Formula	Space group	Functional	Smallest first-neighbour distance of nitrogen [Å]	Longest N bond length in the first coordination shell [Å]
monoclinic C4H8CuN2O4	P2_1/c	HSE06+D3	1.018	1.021
SrMg3PbN4	Cm	r2SCAN meta-GGA	2.039	2.336
monoclinic C12Cl8N4S2	C2/m	HSE06+D3	1.295	1.454
monoclinic ordered Ta0.25Nb0.75N	P2_1/m	r2SCAN meta-GGA	2.067	2.416